{"formula": "SiGe", "sg": "Pmma", "case": "(100) surface, 5.9 Å film, hydrogen-capped", "xc": "DFT (PBEsol)", "slab thickness between the outermost non-H nuclei [Å]": 3.912, "smallest separation between two non-hydrogen atoms [Å]": 2.343}
{"formula": "germanium (Ge)", "case": "(001) surface, film thickness: 10.1 Å, termination: H", "xc": "DFT (PBE)", "slab thickness between the outermost non-H nuclei [Å]": 8.502, "smallest separation between two non-hydrogen atoms [Å]": 2.468}
{"formula": "ordered Sn0.5Ge0.5", "sg": "Pmm2", "case": "(100) surface, film thickness: 6.6 Å, termination: H", "xc": "DFT (PBE)", "slab thickness between the outermost non-H nuclei [Å]": 4.394, "smallest separation between two non-hydrogen atoms [Å]": 2.475}